Calculated properties

vdW-DF gives a manganese dopant on a chromium site (Mn$_{Cr}$) in CrF$_2$ (chromium(II) fluoride) (P2$_1$/c) (doped at 1 in 12, biaxially strained by -1.2% in the (100) plane) a net spin moment of the cell of 49 μB and a largest spin moment on one atom of 4.635 μB.